DFT results

Crystal & Symmetry & System & Functional & Remark & Result \\
\hline
MnBa$_{2}$Se$_{4}$ & Fmmm & -3% uniaxial strain along [100] & DFT-r2SCAN & not the ground state & net moment 0.00 μB per atom \\
CrY$_{2}$TeO$_{8}$ & Cmmm & - & DFT-HSE06 & - & largest spin moment on one atom 2.174 μB \\
Co$_{5}$AlMo$_{2}$ & Amm2 & - & HSE03 & - & computed band gap 0.00 eV \\
Ru$_{5}$NbSi$_{4}$ & P4/mmm & - & PET-OMat-S (machine-learned potential) & - & volume 13.3 Å³ per atom \\